Computed values

Calculations on holes in fibrous red phosphorus (P) with HSE06+SOC yield a peak thermoelectric power factor per relaxation time at 600 K of 19 ×10¹⁰ W/(m K² s) and a peak thermoelectric power factor per relaxation time at 900 K of 25 ×10¹⁰ W/(m K² s).
With r²SCAN+SOC, we obtain for holes in ordered SnTe0.2Se0.8 (C2/m) (remark: The undoped crystal's own electrons and holes change the coefficient by 10 μV/K or more up to 10¹⁸ per cm³ at 300 K, up to 10¹⁹ at 600 K and up to 10²⁰ at 900 K, and the second set's often at heavier doping and lower temperature too. Those values, of which some even have their sign reversed, hang on the gap, and on giving electrons and holes the same relaxation time. r2SCAN usually makes a gap too narrow. HSE06 gives these bands a gap of 0.14 eV) a peak thermoelectric power factor per relaxation time at 300 K of 29 ×10¹⁰ W/(m K² s), a peak thermoelectric power factor per relaxation time at 600 K of 75 ×10¹⁰ W/(m K² s) and a peak thermoelectric power factor per relaxation time at 900 K of 120 ×10¹⁰ W/(m K² s).
Calculations on electrons in orthorhombic aluminum molybdate with r²SCAN+SOC (remark: The electrons are so heavy that they may hop rather than move in bands, which the calculation assumes) yield a peak thermoelectric power factor per relaxation time at 300 K of 5.5 ×10¹⁰ W/(m K² s), a peak thermoelectric power factor per relaxation time at 600 K of 6.3 ×10¹⁰ W/(m K² s) and a peak thermoelectric power factor per relaxation time at 900 K of 6.2 ×10¹⁰ W/(m K² s).
With r²SCAN+SOC, we obtain for holes in ordered Hg0.8Cd0.2S (P3m1) (remark: The undoped crystal's own electrons and holes change the coefficient by 10 μV/K or more up to 10¹⁹ per cm³ at 300 K, up to 10²⁰ at 600 K and up to 10²⁰ at 900 K, and the second set's often at heavier doping and lower temperature too. Those values, of which some even have their sign reversed, hang on the gap, and on giving electrons and holes the same relaxation time. r2SCAN usually makes a gap too narrow) a peak thermoelectric power factor per relaxation time at 300 K of 4.2 ×10¹⁰ W/(m K² s), a peak thermoelectric power factor per relaxation time at 600 K of 15 ×10¹⁰ W/(m K² s) and a peak thermoelectric power factor per relaxation time at 900 K of 29 ×10¹⁰ W/(m K² s).
Calculations on electrons in BaCaGaF7 (P2/c) with r²SCAN+SOC yield a peak thermoelectric power factor per relaxation time at 300 K of 3.2 ×10¹⁰ W/(m K² s), a peak thermoelectric power factor per relaxation time at 600 K of 8.5 ×10¹⁰ W/(m K² s) and a peak thermoelectric power factor per relaxation time at 900 K of 15 ×10¹⁰ W/(m K² s).
Calculations on holes in ordered Hg0.5Cd0.5Se (P3m1) with HSE06+SOC yield a peak τ-scaled power factor σS²/τ at 600 K under the constraint abs(S) ≥ 100 μV K⁻¹ of 15 ×10¹⁰ W/(m K² s).
With r²SCAN+SOC, we obtain for holes in CuAuSe4 (P21/m) (remark: The undoped crystal's own electrons and holes change the coefficient by 10 μV/K or more up to 10¹⁹ per cm³ at 300 K, up to 10²⁰ at 600 K and up to 10²⁰ at 900 K, and the second set's often at heavier doping and lower temperature too. Those values, of which some even have their sign reversed, hang on the gap, and on giving electrons and holes the same relaxation time. r2SCAN usually makes a gap too narrow. HSE06 gives these bands a gap of 0.52 eV) a peak thermoelectric power factor per relaxation time at 900 K of 31 ×10¹⁰ W/(m K² s).
With r²SCAN+SOC, we obtain for holes in hexagonal Sb2Te (P-3m1) (remark: The undoped crystal's own electrons and holes change the coefficient by 10 μV/K or more up to 10¹⁹ per cm³ at 300 K, up to 10²⁰ at 600 K and up to 10²⁰ at 900 K, and the second set's often at heavier doping and lower temperature too. Those values, of which some even have their sign reversed, hang on the gap, and on giving electrons and holes the same relaxation time. r2SCAN can close a real gap) a peak thermoelectric power factor per relaxation time at 900 K of 29 ×10¹⁰ W/(m K² s).
With HSE06+SOC, we obtain for holes in PdTeI2 (P-1) a peak thermoelectric power factor per relaxation time at 300 K of 9.6 ×10¹⁰ W/(m K² s).
With r²SCAN+SOC, we obtain for electrons in Ba3(BO3)P (P63/mmc) a peak thermoelectric power factor per relaxation time at 900 K of 39 ×10¹⁰ W/(m K² s).
With HSE06+SOC, we obtain for electrons in yttrium diselenide (YSe2) (P21/c) a peak thermoelectric power factor per relaxation time at 900 K of 28 ×10¹⁰ W/(m K² s).
With r²SCAN+SOC, we obtain for electrons in MgS (P63mc) a peak thermoelectric power factor per relaxation time at 300 K of 6.5 ×10¹⁰ W/(m K² s), a peak thermoelectric power factor per relaxation time at 600 K of 23 ×10¹⁰ W/(m K² s) and a peak thermoelectric power factor per relaxation time at 900 K of 46 ×10¹⁰ W/(m K² s).
Calculations on holes in Y2Mo4O15 (P21/c) with HSE06+SOC (remark: The holes are so heavy that they may hop rather than move in bands, which the calculation assumes) yield a peak thermoelectric power factor per relaxation time at 600 K of 6.0 ×10¹⁰ W/(m K² s) and a peak thermoelectric power factor per relaxation time at 900 K of 6.1 ×10¹⁰ W/(m K² s).
With r²SCAN+SOC, we obtain for electrons in Ba2B10O17 (P-1) a peak thermoelectric power factor per relaxation time at 600 K of 4.9 ×10¹⁰ W/(m K² s) and a peak thermoelectric power factor per relaxation time at 900 K of 6.6 ×10¹⁰ W/(m K² s).
With r²SCAN+SOC, we obtain for holes in molybdenum(IV) sulfide (MoS2) (P63/mmc) a peak thermoelectric power factor per relaxation time at 600 K of 14 ×10¹⁰ W/(m K² s).
Calculations on electrons in Ba4BiSbO (I4mm) with r²SCAN+SOC (remark: The undoped crystal's own electrons and holes change the coefficient by 10 μV/K or more up to 10¹⁸ per cm³ at 900 K, and the second set's often at heavier doping and lower temperature too. Those values hang on the gap, and on giving electrons and holes the same relaxation time. r2SCAN usually makes a gap too narrow. HSE06 gives these bands a gap of 0.70 eV) yield a peak thermoelectric power factor per relaxation time at 600 K of 16 ×10¹⁰ W/(m K² s) and a peak thermoelectric power factor per relaxation time at 900 K of 29 ×10¹⁰ W/(m K² s).
With HSE06+SOC, we obtain for electrons in trigonal GST124 a peak thermoelectric power factor per relaxation time at 600 K of 88 ×10¹⁰ W/(m K² s) and a peak thermoelectric power factor per relaxation time at 900 K of 140 ×10¹⁰ W/(m K² s).
Calculations on holes in Zr2TlC (P63/mmc) with HSE06+SOC yield a peak thermoelectric power factor per relaxation time at 300 K of 1.5 ×10¹⁰ W/(m K² s).
Calculations on electrons in ordered Bi2Te1.5Se1.5 (R3m) with r²SCAN+SOC (remark: The undoped crystal's own electrons and holes change the coefficient by 10 μV/K or more up to 10¹⁹ per cm³ at 300 K, up to 10¹⁹ at 600 K and up to 10²⁰ at 900 K, and the second set's often at heavier doping and lower temperature too. Those values, of which some even have their sign reversed, hang on the gap, and on giving electrons and holes the same relaxation time. r2SCAN usually makes a gap too narrow. HSE06 gives these bands a gap of 0.17 eV) yield a peak τ-scaled power factor σS²/τ at 600 K under the constraint abs(S) ≥ 100 μV K⁻¹ of 5.3 ×10¹⁰ W/(m K² s) and a peak τ-scaled power factor σS²/τ at 900 K under the constraint abs(S) ≥ 100 μV K⁻¹ of 13 ×10¹⁰ W/(m K² s).
With r²SCAN+SOC, we obtain for holes in Ba2Zr7O16 (R-3) a peak thermoelectric power factor per relaxation time at 900 K of 19 ×10¹⁰ W/(m K² s).
With r²SCAN+SOC, we obtain for electrons in Ba3YInS6 (R-3c) a peak thermoelectric power factor per relaxation time at 300 K of 12 ×10¹⁰ W/(m K² s), a peak thermoelectric power factor per relaxation time at 600 K of 23 ×10¹⁰ W/(m K² s) and a peak thermoelectric power factor per relaxation time at 900 K of 28 ×10¹⁰ W/(m K² s).
With HSE06+SOC, we obtain for electrons in Sr3(BO3)As (P63/mmc) a peak thermoelectric power factor per relaxation time at 300 K of 8.1 ×10¹⁰ W/(m K² s), a peak thermoelectric power factor per relaxation time at 600 K of 24 ×10¹⁰ W/(m K² s) and a peak thermoelectric power factor per relaxation time at 900 K of 38 ×10¹⁰ W/(m K² s).
With HSE06+SOC, we obtain for holes in CaBeB2O5 (P21/c) (remark: The holes are so heavy that they may hop rather than move in bands, which the calculation assumes) a peak thermoelectric power factor per relaxation time at 900 K of 15 ×10¹⁰ W/(m K² s).
With HSE06+SOC, we obtain for electrons in molybdenum ditelluride (MoTe2) (P-6m2) a peak thermoelectric power factor per relaxation time at 300 K of 24 ×10¹⁰ W/(m K² s), a peak thermoelectric power factor per relaxation time at 600 K of 54 ×10¹⁰ W/(m K² s) and a peak thermoelectric power factor per relaxation time at 900 K of 74 ×10¹⁰ W/(m K² s).
With r²SCAN+SOC, we obtain for holes in Bi2Sb2Te3Se3 (R3m) (remark: The undoped crystal's own electrons and holes change the coefficient by 10 μV/K or more up to 10¹⁹ per cm³ at 300 K, up to 10²⁰ at 600 K and up to 10²⁰ at 900 K, and the second set's often at heavier doping and lower temperature too. Those values hang on the gap, and on giving electrons and holes the same relaxation time. r2SCAN usually makes a gap too narrow. HSE06 gives these bands a gap of 0.06 eV) a peak thermoelectric power factor per relaxation time at 300 K of 13 ×10¹⁰ W/(m K² s), a peak thermoelectric power factor per relaxation time at 600 K of 21 ×10¹⁰ W/(m K² s) and a peak thermoelectric power factor per relaxation time at 900 K of 28 ×10¹⁰ W/(m K² s).
With HSE06+SOC, we obtain for holes in Na2CuP (Cmcm) a peak thermoelectric power factor per relaxation time at 300 K of 12 ×10¹⁰ W/(m K² s), a peak thermoelectric power factor per relaxation time at 600 K of 31 ×10¹⁰ W/(m K² s) and a peak thermoelectric power factor per relaxation time at 900 K of 50 ×10¹⁰ W/(m K² s).
With r²SCAN+SOC, we obtain for electrons in PZT 40/60 (Pb5Zr2Ti3O15) (Pmm2) a peak thermoelectric power factor per relaxation time at 300 K of 7.4 ×10¹⁰ W/(m K² s), a peak thermoelectric power factor per relaxation time at 600 K of 11 ×10¹⁰ W/(m K² s) and a peak thermoelectric power factor per relaxation time at 900 K of 15 ×10¹⁰ W/(m K² s).
Calculations on holes in BaMo2TeO9 (P21) with r²SCAN+SOC (remark: The holes are so heavy that they may hop rather than move in bands, which the calculation assumes) yield a peak thermoelectric power factor per relaxation time at 600 K of 9.0 ×10¹⁰ W/(m K² s) and a peak thermoelectric power factor per relaxation time at 900 K of 9.5 ×10¹⁰ W/(m K² s).
With HSE06+SOC, we obtain for holes in double perovskite La2MgSnO6 a peak thermoelectric power factor per relaxation time at 300 K of 10 ×10¹⁰ W/(m K² s), a peak thermoelectric power factor per relaxation time at 600 K of 20 ×10¹⁰ W/(m K² s) and a peak thermoelectric power factor per relaxation time at 900 K of 24 ×10¹⁰ W/(m K² s).
With r²SCAN+SOC, we obtain for electrons in copper(I) dicyanamide (CuC2N3) (Cmcm) a peak τ-scaled power factor σS²/τ at 900 K under the constraint abs(S) ≥ 100 μV K⁻¹ of 45 ×10¹⁰ W/(m K² s).
With HSE06+SOC, we obtain for holes in lutetium niobate (LuNbO4) (C2/m) (remark: The holes are so heavy that they may hop rather than move in bands, which the calculation assumes) a peak thermoelectric power factor per relaxation time at 300 K of 16 ×10¹⁰ W/(m K² s), a peak thermoelectric power factor per relaxation time at 600 K of 24 ×10¹⁰ W/(m K² s) and a peak thermoelectric power factor per relaxation time at 900 K of 28 ×10¹⁰ W/(m K² s).
With r²SCAN+SOC, we obtain for holes in GeAs4Se7 (P-3m1) (remark: The undoped crystal's own electrons and holes change the coefficient by 10 μV/K or more up to 10¹⁹ per cm³ at 600 K and up to 10²⁰ at 900 K, and the second set's often at heavier doping and lower temperature too. Those values, of which some even have their sign reversed, hang on the gap, and on giving electrons and holes the same relaxation time. r2SCAN usually makes a gap too narrow. HSE06 gives these bands a gap of 0.66 eV) a peak thermoelectric power factor per relaxation time at 300 K of 24 ×10¹⁰ W/(m K² s), a peak thermoelectric power factor per relaxation time at 600 K of 34 ×10¹⁰ W/(m K² s) and a peak thermoelectric power factor per relaxation time at 900 K of 44 ×10¹⁰ W/(m K² s).